Simulation summary

With LAK on r²SCAN geometries, we obtain for an O atom (bonded to 4 Zn; 2.61 Å from the defect) at an O vacancy holding one H (charge -1; as H on metal; the missing O was bonded to 1 In, 1 Ga and 2 Zn; nearest metals Ga at 1.7 Å, Zn at 2.0 Å, Zn at 2.4 Å, In at 3.1 Å and Ga at 3.2 Å) in non-crystalline InGaZnO<sub>4</sub> (remark: such values missed their lab check; a learned potential made the glass; it may ionize in a larger cell; metals trap two of the electrons, and in HSE06 such forms are almost never as stable as charge +1) a quadrupole coupling C_Q of ¹⁷O of 2.42 MHz.